DFT results

- WS2, two-dimensional (2D) nanosheet, two layers, parallel, S over S: HSE06@PBE ionisation energy 5.74 eV